| formula | space group | system | theory | remark | valence band maximum below the vacuum level [eV] |
|---|---|---|---|---|---|
| hexagonal Ca$_{6}$FeN$_{5}$ (10$\bar{1}$2) | P6$_{3}$/mcm, #193 | Ca-terminated, with N, Ca, N, Ca and Fe beneath, from the bulk band edges | r²SCAN | - | 1.93 |
| monoclinic CoAs$_{2}$ (100) | - | As-terminated, with Co beneath, from the bulk band edges | r²SCAN | - | 4.90 |
| tetragonal ordered Ge$_{0.5}$Si$_{0.5}$O$_{2}$ (112) | I$\bar{4}$, #82 | O-terminated, with 2 O beneath, from the bulk band edges | r²SCAN | - | 9.95 |
| orthorhombic Sb$_{3}$AsS$_{6}$ (010) | Pmc2$_{1}$, #26 | S-terminated, with Sb, S, S and Sb beneath, from the bulk band edges | HSE06 | - | 6.18 |
| orthorhombic LaGaO3 | Pnma | (100) surface, ending in O over LaGaO, from the bulk band edges | r²SCAN | - | 6.62 |
| AgAuF4 | I4/mcm | (100) surface, ending in 2 F over AgAu, from the bulk band edges | r²SCAN | - | 7.24 |
| half-Heusler ZrCoBi (111) | - | Bi-terminated, with Co beneath, from the bulk band edges | r²SCAN | - | 4.84 |
| triclinic Bi$_{2}$S$_{6}$O$_{21}$ (10$\bar{1}$) | P$\bar{1}$, #2 | O-terminated, with O (out of S$_{2}$O$_{2}$), O, O, S$_{2}$O (out of S$_{2}$O$_{2}$) and 2 O beneath, from the bulk band edges | HSE06 | - | 9.68 |
| Cu3NbTe3Se | R3m | (10-11) surface, ending in half a plane of Cu over 2 Te, from the bulk band edges | r²SCAN+rVV10 | - | 4.35 |
| perovskite ScCrO$_{3}$ (001) | - | terminated by 2 O, with O beneath, from the bulk band edges | r²SCAN+U | - | 5.59 |
| NaVSi$_{2}$O$_{6}$ pyroxene (11$\bar{1}$) | - | NaO-terminated, with Si beneath, from the bulk band edges | HSE06 | - | 6.56 |
| monoclinic Zn$_{2}$MnPd$_{2}$O$_{8}$ (310) | C2/m, #12 | O-terminated, with O beneath, from the bulk band edges | HSE06 | - | 8.64 |
| monoclinic KDy(CO$_{3}$)$_{2}$ (110) | C2/c, #15 | O-terminated, with K beneath, from the bulk band edges | r²SCAN | 4f levels left out | 7.10 |
| cristobalite-type BPO$_{4}$ (100) | - | terminated by a half layer of O, with O beneath, from the bulk band edges | HSE06 | - | 11.70 |
| triclinic C$_{8}$H$_{18}$Cu$_{3}$N$_{12}$O$_{6}$S$_{2}$ (1$\bar{1}$0) | P$\bar{1}$, #2 | terminated by H (out of HN), with a half layer of H, N (out of HN) and H beneath, from the bulk band edges | HSE06 | - | 6.25 |
| BaCo4InO7 | P1 | (010) surface, ending in Co over O and Co2O3, from the bulk band edges | r²SCAN+U | - | 5.15 |